Simulation summary

* KSr₂SbI₂ (P3̄m1, #164): r2SCAN net magnetic moment μ 0.00 μB per atom
* DyAuIn (P6̄2m, #189): PBE bulk modulus 85 GPa
* EuPd₂Bi₂ (P4/nmm, #129): r2SCAN+rVV10 ρ 10.55 g/cm3, formation energy with respect to competing phases 30 meV per atom, atomization energy per atom 3.90 eV/atom, D(EF) 0.49 per eV per atom
* K2OsO4 (P-62m): HSE06 net magnetic moment μ 0.00 μB per atom
* CoFe₂VO₆ (R3, #146): r2SCAN net magnetic moment μ 0.20 μB per atom
* LaPt4B4 (P42/n): r2SCAN ρ 12.82 g/cm3, atomization energy per atom 6.27 eV/atom, D(EF) 0.26 per eV per atom
* NiFe3O5F (P21/c): r2SCAN+U formation energy from the elements -1.73 eV/atom
* RbBiMgMnO₆ (P312, #149): r2SCAN+rVV10 bulk modulus 57 GPa
* NdAu₄Sb₁₂ (Im3̄, #204): r2SCAN bulk modulus 68 GPa
* Ni2TiO4 (Cmmm): r2SCAN+U net magnetic moment μ 0.00 μB per atom
* GaTeCl (Pnnm, #58): r2SCAN+D4 formation energy from the elements -0.87 eV/atom
* KCuFe₂O₄ (Pc, #7): r2SCAN formation energy from the elements -1.45 eV/atom
* Li₂MnReO₆ (R3, #146): r2SCAN (remark: the magnetic order is undecided) site magnetic moment (max.) 3.93 μB, magnetisation μ0M 0.12 T, lowest energy among non-FM spin configurations, referenced to FM -27.2 meV per magnetic atom
* Zr₅Pt₃Be (P6₃/mcm, #193): r2SCAN net magnetic moment μ 0.00 μB per atom
* Ca₃Fe₂O₅Br₂ (I4/mmm, #139), bands: r2scan: constrained RPA (on r2SCAN's bands without spin) Hubbard parameter U of the frontier d bands in the constrained random-phase approximation 4.0 eV, intra-atomic exchange parameter J_cRPA for the frontier d states 0.44 eV, cRPA U/W ratio of the frontier d bands 0.73, ion-to-ion electron-transfer cost over the orbitals' spread due to hopping 1.54
* YNi2Si2 (I4/mmm): r2SCAN ρ 5.89 g/cm3, formation energy with respect to competing phases -69 meV per atom, atomization energy per atom 5.43 eV/atom, D(EF) 0.58 per eV per atom
* LaSb (F-43m): PBE ρ 4.48 g/cm3, formation energy with respect to competing phases 542 meV per atom, atomization energy per atom 4.20 eV/atom; vs measured: LaSb (Fm-3m): cohesive energy 913 kJ/mol (heats of formation)
* Cs₃NiO₂(O₂)₂ (P1̄, #2): r2SCAN+U ρ 4.06 g/cm3, formation energy with respect to competing phases 10 meV per atom
* V₃O₄ (I4₁md, #109): r2SCAN+U ρ 4.77 g/cm3, formation energy with respect to competing phases -15 meV per atom
* POI₂Br (P1̄, #2): rev-vdW-DF2 magnitude of the lattice energy 82.6 kJ mol⁻¹
* MnCo₂B₃ (P2₁2₁2₁, #19): r2SCAN site magnetic moment (max.) 2.09 μB, magnetisation μ0M 0.67 T, Fermi-level spin polarization magnitude 27 %, lowest energy among non-FM spin configurations, referenced to FM 11.5 meV per magnetic atom
* RbScS₂ (R3̄m, #166): G0W0 from r2SCAN, before the exciton one-shot GW bandgap before subtracting the exciton binding energy 3.47 eV
* CrSiTe₃ (R3̄, #148): r2SCAN+rVV10 calculated smallest direct gap 0.96 eV; vs measured: smallest direct gap 1.2 eV
* RbYbO₂ (R3̄m, #166): r2SCAN formation energy from the elements -2.71 eV/atom
* antifluorite Li₂Se: r2SCAN bulk modulus 35 GPa
* Ga₈O₁₁ (P2₁/m, #11): r2SCAN ρ 5.86 g/cm3, atomization energy per atom 4.81 eV/atom
* Li₂Ba₂TeO₆ (R3̄m, #166): HSE06 net magnetic moment μ 0.00 μB per atom
* RbNaS (P4/nmm, #129): HSE06 calculated band-gap energy 3.47 eV
* AuCu3-type YPd₃: r2SCAN calculated band-gap energy 0.00 eV; vs measured: band gap 0 eV (a metal, no gap)
* beta-MnO₂: r2SCAN+U modulus of rigidity 118.7 GPa, elastic modulus (E) 308 GPa
* Ca₂PdGe₂ (C2/m, #12): r2SCAN net magnetic moment μ 0.00 μB per atom
* FeIr (Pm3̄m, #221): r2SCAN lowest energy among non-FM spin configurations, referenced to FM -138.5 meV per magnetic atom